- Cr3Al2Ge [P-3m1], (11-20) slab: r2SCAN meta-GGA vacuum work function 4.63 eV
- AgNiO3 [R-3], (01-12) slab: r2SCAN meta-GGA vacuum work function 6.04 eV
- Y3Zr2N4 [P-3m1], (01-13) slab: r²SCAN+rVV10 vacuum work function 2.55 eV
- MnIr3 [P6_3/mmc], (11-20) slab: r2SCAN meta-GGA vacuum work function 4.83 eV
- Nb2Mn3Si [P63/mmc], (0001) surface: r2SCAN meta-GGA vacuum work function 3.98 eV
- Zr2Os3Zn [P6_3/mmc], (11-20) slab: r2SCAN meta-GGA vacuum work function 4.28 eV
- tetragonal tungsten disilicide, (001) slab: r2SCAN meta-GGA vacuum work function 4.60 eV; vs experiment: WSi2 (I4/mmm): work function 4.7 eV (approximate mid-value of reported values)
- Fe4Ir [I4/m], (312) slab: r2SCAN meta-GGA vacuum work function 4.26 eV
- ScNi3H [P63/mmc], (0001) surface, no spin: r2SCAN meta-GGA vacuum work function 4.18 eV
- Mg3Co2Ru [P-3m1], (02-21) slab: r2SCAN meta-GGA vacuum work function 3.50 eV
- Cr2Ru3Al [P-3m1], (10-13) surface: r2SCAN meta-GGA vacuum work function 4.56 eV
- Zr4IrSi4 [C2/m], (111) slab: r2SCAN meta-GGA vacuum work function 3.78 eV
- hexagonal Mn3Ge, (30-31) slab: r2SCAN meta-GGA vacuum work function 4.26 eV
- LaCr2Th2N6 [I4/mmm], (001) slab: GGA-PBEsol vacuum work function 1.69 eV
- Fe3AlC [R-3m], (0001) slab: r2SCAN meta-GGA vacuum work function 5.04 eV
- W4Al [I4/m], (100) slab: r2SCAN meta-GGA vacuum work function 4.20 eV
- Na2HgSn [Cmcm], (110) surface: r2SCAN meta-GGA vacuum work function 3.12 eV
- MgVMo3N6 [P-31m], (2-1-13) surface: r2SCAN meta-GGA vacuum work function 4.07 eV
- NiPd2Ag [P4/mmm], (103) slab: r2SCAN meta-GGA vacuum work function 4.57 eV
- Mn2GaGe [P4/mmm], (102) slab: r2SCAN meta-GGA vacuum work function 4.27 eV
- Ag2ZnSn [P4/mmm], (001) slab: r²SCAN+rVV10 vacuum work function 4.48 eV
- TcAlC2 [P6_3/mmc], (0001) slab: r2SCAN meta-GGA vacuum work function 3.41 eV
- WIr [Pnma], (010) slab: r2SCAN meta-GGA vacuum work function 5.04 eV
- ScBP2 [I-42d], (110) slab: r2SCAN meta-GGA vacuum work function 4.05 eV